Simulation summary

Q: What does r²SCAN+SOC give for the Hf-Pd-Sn compound Hf₃Pd₂Sn₃ in P-62m?
A: The volume is 20.2 Å³/atom.

Q: What does hybrid DFT (HSE06) give for the lead magnesium sulfide PbMgS₂ in Pmmn?
A: The volume is 23.0 Å³/atom.